DFT results

TiBr<sub>4</sub>/Cu(111), clean surface, non-dissociative adsorption, θ = 1.14 nm⁻² | vdW-DF2 | shortest Ti(adsorbate)-Cu(surface) bond length 2.50 angstrom